TaNb4N5 in P-6m2 (+1% uniaxial strain along [11-20]) was studied in GGA-PBEsol, where its E_strained − E_unstrained equals 1.583 meV/atom and its uniaxial stress σ (positive in tension) equals 5.027 GPa.